formula	symmetry	case	theory	total spin moment ms of the cell [μ_B]	maximum local spin moment [μ_B]
tetragonal rubidium chloride (RbCl₂)	I4/mmm, no. 139	Se at the Cl position (6-fold site), 1 in every 20 substituted	v2-sregTM	1.03	0.422